Computed values

At the DFT (PBEsol) level, Zr<sub>4</sub>MoGe<sub>3</sub> in I4/mcm shows a formation enthalpy of -0.78 eV per atom.
According to SevenNet-l3i5 (machine-learned potential), TiTa<sub>3</sub> in Fm-3m has a formation enthalpy of 0.07 eV per atom.
According to r2SCAN meta-GGA, SrCrO<sub>4</sub> in Pnma has a formation enthalpy of -2.47 eV per atom. As measured, SrCrO4 (monoclinic, P21/c) has a formation enthalpy of -1435 kJ/mol.
According to HSE06 hybrid DFT, Sc10MnRu in P-1 has a formation enthalpy of -0.02 eV per atom.
According to RPA@r2SCAN, AsTe<sub>2</sub> in R-3m has a formation enthalpy of 0.12 eV per atom.
At the SevenNet-l3i5 (machine-learned potential) level, rutile TaO2 in P42/mnm shows a formation enthalpy of -2.57 eV per atom.
At the HSE06 hybrid DFT level, Pb<sub>7</sub>SnTe<sub>8</sub> in Fm-3m shows a formation enthalpy of -0.45 eV per atom.
According to DFT (PBEsol), Fe<sub>4</sub>CoSb<sub>4</sub> in I4/m has a formation enthalpy of 0.01 eV per atom.
According to DFT (PBEsol), IrHgSe<sub>4</sub> in P2/m has a formation enthalpy of -0.20 eV per atom.
According to DFT-LDA, Sn<sub>2</sub>TeO<sub>6</sub> in P-31m (remark: doubtful: it includes the strain energy of another functional's geometry) has a formation enthalpy of -1.51 eV per atom.
At the DFT (PBEsol) level, Hf<sub>2</sub>ReCo<sub>3</sub> in P6<sub>3</sub>/mmc shows a formation enthalpy of -0.43 eV per atom.
At the r2SCAN+rVV10 level, MnCo4Al2Ga in Pmmm (remark: doubtful: it includes the strain energy of another functional's geometry) shows a formation enthalpy of -0.39 eV per atom.
At the r2SCAN meta-GGA level, Pb<sub>3</sub>Hg<sub>4</sub>Se<sub>2</sub>Te<sub>5</sub> in R3m shows a formation enthalpy of -0.26 eV per atom.
According to OFR2, AgMnSi in P4/nmm (remark: doubtful: it includes the strain energy of another functional's geometry) has a formation enthalpy of -0.01 eV per atom.
At the PET-OMat-S (machine-learned potential) level, Fe<sub>3</sub>CoPdNi in P3m1 shows a formation enthalpy of 0.02 eV per atom.
At the HSE06 hybrid DFT level, Ba<sub>2</sub>PtCuSb<sub>2</sub> in P-6m2 (remark: doubtful: it includes the strain energy of another functional's geometry) shows a formation enthalpy of -1.00 eV per atom.
At the r2SCAN+D3(BJ) level, C<sub>10</sub>H<sub>8</sub>BCl<sub>2</sub>N<sub>2</sub> in P-1 shows a formation enthalpy of -0.23 eV per atom.
According to MACE-MPA-0 (machine-learned potential), ScMnAu<sub>2</sub> in P4/mmm (remark: not the ground state) has a formation enthalpy of -0.40 eV per atom.
At the HSE06 hybrid DFT level, MgRhNiIn in F-43m shows a formation enthalpy of -0.51 eV per atom.
At the MACE-MPA-0 (machine-learned potential) level, Cd<sub>5</sub>BeS<sub>3</sub>Te<sub>3</sub> in Cm shows a formation enthalpy of -0.53 eV per atom.
At the DFT-LDA level, Ga3PAsSb in P3m1 shows a formation enthalpy of -0.25 eV per atom.
According to r2SCAN+rVV10, RbCaSbBr<sub>6</sub> in P-31c (remark: doubtful: it includes the strain energy of another functional's geometry) has a formation enthalpy of -1.70 eV per atom.
According to PET-OMat-S (machine-learned potential), PtPd<sub>6</sub>Ag in P4/mmm has a formation enthalpy of -0.02 eV per atom.
At the r2SCAN meta-GGA level, MoSi2-type Zr<sub>2</sub>Pd in I4/mmm shows a formation enthalpy of -0.51 eV per atom.